DFT results

Q: What does hybrid DFT (HSE06) give for the SnSr2 (0 0 1) surface [No. 62] (15.0 Å film)?
A: The computed band gap is 0.42 eV.

Q: What does hybrid DFT (HSE06) give for a Te-on-S substitution (TeS) (site 2 of 2) in ordered Hf0.5Zr1.5S3 [No. 12] (1 in 18) (remark: doubtful: the cells may differ in a second way, such as a distortion that only some of them made, so their differences needn't come from the stated change)?
A: The density of states within about 0.4 eV of the Fermi energy is 0.219 states/eV per atom.

Task: estimate the DFT (PBEsol) result for Ta2TiSi5Ge [No. 5].
Answer: density of states within about 0.4 eV of the Fermi energy 0.276 states/eV per atom and excess enthalpy over a mechanical mixture of C222 TiTa2Ge6 and C222 TiTa2Si6 7.829 meV atom⁻¹

Q: What does HSE03 give for the (100) surface of K3InBr4 [I4/mmm] (9.8 Å film)?
A: The computed band gap is 3.28 eV.

Task: estimate the r²SCAN+SOC result for a neutral vacancy on the Au sublattice (VAu) in AuTi2 [No. 139] (27-atom cell, Ti-rich) (remark: doubtful: it includes the strain energy of another functional's geometry).
Answer: formation enthalpy 0.89 eV

Task: estimate the DFT (r2SCAN) result for PbAlTi6 [No. 164].
Answer: density of states within about 0.4 eV of the Fermi energy 1.002 states/eV per atom

Q: What does hybrid DFT (HSE06) give for the Al4YMg (1 0 0) surface [No. 71] (4.5 Å film) (remark: doubtful: it includes the strain energy of another functional's geometry)?
A: The surface energy σ is 1.14 J/m2.

Task: estimate the hybrid DFT (HSE06) result for Ni5Mn2Fe5 [No. 12] (remark: doubtful: it includes the strain energy of another functional's geometry).
Answer: ΔHf 0.09 eV per atom

Q: What does PET-OMat-S (machine-learned potential) give for BaLa2Cu [P-3m1]?
A: The single-crystal elastic constant C11 is 16.90 GPa, the single-crystal elastic constant C12 is 22.55 GPa, the single-crystal elastic constant C13 is 13.65 GPa, the single-crystal elastic constant C33 is 28.61 GPa and the single-crystal elastic constant C44 is 7.24 GPa.

Q: What does AM05 give for the Zn3Hg2S2Te3 (0 1 0) surface [No. 44] (4.2 Å film)?
A: The CBM depth below vacuum is 3.37 eV.

Measurements on ZnCu2SiSe4 (Pmn21) find a band gap of 2.15 eV (wurtz-stannite, indirect, E perpendicular to c, extrapolated to 0 K).
Task: estimate the DD-RSH-CAM result for ZnCu2SiSe4 [No. 31].
Answer: computed largest gap near EF 2.143 eV and computed HOMO-LUMO energy gap ΔEHL 2.143 eV

Q: What does hybrid DFT (HSE06) give for the Sr2P (0 0 1) surface [No. 227] (6.2 Å film)?
A: The computed band gap is 0.00 eV.

Q: What does HSE12s give for Zr3N2 [No. 160]?
A: The density of states within about 0.4 eV of the Fermi energy is 0.550 states/eV per atom.

Q: What does rev-vdW-DF2 give for a Ga-on-Ge substitution (GaGe) in HfGeO4 [No. 113] (1 in 4) (remark: doubtful: it includes the strain energy of another functional's geometry)?
A: The substitution energy E_sub is 0.70 eV.

Q: What does r²SCAN+rVV10 give for a neutral vacancy on the Mn sublattice (VMn) in Fe4MnSc [No. 216] (24-atom cell)?
A: The density of states within about 0.4 eV of the Fermi energy is 0.846 states/eV per atom, the spin polarisation of the electronic states near the Fermi level is -55.48 %, the total spin magnetic moment of the cell is 48.43 μB and the maximum site-projected spin moment is 3.767 μB.

Task: estimate the hybrid DFT (HSE06) result for a Zn-on-Ga substitution (ZnGa) in BiGa2Sr5 [No. 69] (1 in 8).
Answer: substitution energy E_sub 0.53 eV

Task: estimate the r²SCAN+rVV10 result for neutral Te on the S site (TeS) in Zn2Cd2STe3 [No. 6] (32-atom cell).
Answer: computed largest gap near EF 1.389 eV and computed HOMO-LUMO energy gap ΔEHL 1.389 eV

Q: What does DFT (PBEsol) give for a Sb-on-Se substitution (SbSe) in Sn3TiS6Se2 [No. 5] (1 in 4)?
A: The substitution energy E_sub is 1.04 eV.

Q: What does hybrid DFT (HSE06) give for InAl3Zn4Rh4Ir4 [No. 111]?
A: The computed band gap is 0.00 eV.

Q: What does r²SCAN+rVV10 give for RuFeP4 [P2/m]?
A: The atomic volume is 13.5 Å³ per atom.

Task: estimate the DFT (PBEsol) result for the (001) surface of Ti2BN [Cmcm] (7.5 Å film).
Answer: surface energy σ 3.17 J/m2

Q: What does DFT-LDA give for the Sr2GeNAs (0 1 0) surface [No. 11] (5.9 Å film)?
A: The CBM depth below vacuum is 2.54 eV.

Task: estimate the r²SCAN+rVV10 result for neutral interstitial O (O_i) in Pd6CoMn [No. 123] (32-atom cell).
Answer: density of states within about 0.4 eV of the Fermi energy 0.773 states/eV per atom, spin polarisation of the electronic states near the Fermi level -30.65 % and maximum site-projected spin moment 4.192 μB

Task: estimate the DFT (PBEsol) result for the SnGaZnSb3 (1 0 0) surface [No. 44] (8.8 Å film).
Answer: average nearest-neighbour interatomic distance 2.684 Å, film thickness t from the outermost nuclear positions 7.532 Å and shortest nearest-neighbor distance 2.626 Å

Q: What does DFT (r2SCAN) give for neutral Pd on the Bi site (PdBi) (11-fold site) in Bi2Pd5 [No. 2] (28-atom cell)?
A: The density of states within about 0.4 eV of the Fermi energy is 0.523 states/eV per atom.

Q: What does hybrid DFT (HSE06) give for CdZn5S5Se [Cm]?
A: The computed largest gap near EF is 2.490 eV and the computed HOMO-LUMO energy gap ΔEHL is 2.490 eV.

Task: estimate the DFT (r2SCAN) result for Hf2CrIn [P4/mmm].
Answer: lowest optical phonon frequency at Γ (imaginary shown as negative) 80.95 cm-1

Q: What does DFT (r2SCAN) give for ordered CoSe0.75S1.25 [No. 146]?
A: The D_calc is 6.035 g/cm3, the average nearest-neighbour interatomic distance is 2.301 Å, the a is 7.870 Å, the c is 9.740 Å, the average distance d_avg from S to the 4 nearest atoms is 2.310 Å and the average distance d_avg from Se to the 4 nearest atoms is 2.368 Å.

Q: What does TM give for a neutral vacancy on the Se sublattice (VSe) (next to 3 Cr and 1 Zn) in GaCr3Zn2Se8 [No. 166] (28-atom cell, from the pure elements) (remark: not the ground state; doubtful: it includes the strain energy of another functional's geometry)?
A: The formation enthalpy is 3.29 eV.

Task: estimate the vdW-DF result for a Sb-on-In substitution (SbIn) (11-fold site) in In3Pd2 [No. 164] (1 in 18) (remark: doubtful).
Answer: density of states within about 0.4 eV of the Fermi energy 0.316 states/eV per atom

Task: estimate the DFT (PBEsol) result for the NiPt3Fe2 (1 1 0) surface [No. 123] (3.8 Å film).
Answer: density of states within about 0.2 eV of the Fermi energy 1.211 states/eV per atom, spin polarisation of the electronic states near the Fermi level -57.21 % and maximum site-projected spin moment 3.140 μB

Task: estimate the TM result for the (11-20) surface of CaAuAs [P63mc] (4.4 Å film).
Answer: VBM depth below vacuum 4.11 eV